When a sheet of SnS2 is calculated with PBE, the E_vac − E_CBM is 5.24 eV.
We ran rSCAN on a two-dimensional crystal of AlAs and found that its E_vac − E_CBM is 3.49 eV.
We ran PBEsol on a two-dimensional crystal of WTe2 (isotropic in-plane strain of +3%) and found that its E_vac − E_CBM is 3.98 eV.
When a two-dimensional crystal of MoSe2 (isotropic in-plane strain of -3%) is calculated with PBEsol, the E_vac − E_CBM is 3.81 eV.
When a two-dimensional crystal of MgZnAsCl (isotropic in-plane strain of +1%) is calculated with PBE+U (remark: doubtful), the E_vac − E_CBM is 3.91 eV.
When a two-dimensional crystal of LiBiCl4 (isotropic in-plane strain of -1.5%) is calculated with HSE06@PBE, the E_vac − E_CBM is 4.29 eV.
We ran revPBE on a two-dimensional crystal of GeS and found that its E_vac − E_CBM is 3.22 eV.
We ran PBEsol on a sheet of BiSbSe3 (remark: doubtful) and found that its E_vac − E_CBM is 5.07 eV.
We ran PBEsol on a two-dimensional crystal of MoSSe (isotropic in-plane strain of +1.5%) (remark: doubtful) and found that its E_vac − E_CBM is 4.00 eV.
When a two-dimensional crystal of WMo2S6 (isotropic in-plane strain of +1.2%) is calculated with TPSS, the E_vac − E_CBM is 4.49 eV.
When a two-dimensional crystal of GeSe (isotropic in-plane strain of +3%) is calculated with HSE06, the E_vac − E_CBM is 3.48 eV.
We ran PBE on a two-dimensional crystal of WS2 (isotropic in-plane strain of -0.75%) and found that its E_vac − E_CBM is 3.75 eV.
We ran HSE06 on a two-dimensional crystal of HfTiS4 (isotropic in-plane strain of +2%) and found that its E_vac − E_CBM is 5.35 eV.
When a two-dimensional crystal of Zr3Se4S2 is calculated with PBE, the E_vac − E_CBM is 5.17 eV.
When a two-dimensional crystal of Bi2SeTe2 (in-plane uniaxial ε = +2%, ⊥ shortest lattice translation, other dimensions kept constant) is calculated with r2SCAN (remark: doubtful), the E_vac − E_CBM is 5.01 eV.
We ran PBEsol on a two-dimensional crystal of NaSbBr4 (lattice fixed to that of AgSbBr4) and found that its E_vac − E_CBM is 4.63 eV.